Simulation summary

[r2SCAN+rVV10, harmonic] tetragonal Tb5ZnTe4 (I4/m, no. 87): root-mean-square displacement of Te along one axis at 298 K by r2SCAN with dispersion forces = 0.0894 Å